{"formula": "ordered Mg₀.₅Zn₀.₅O", "sg": "R-3m, No. 166", "case": "R-3m site ordering, fraction of unlike pairs = 50%", "xc": "rigid-ion Morse (force field)", "total energy with respect to the R-3m configuration with 25% unlike-atom pairs [meV atom⁻¹]": -0.236}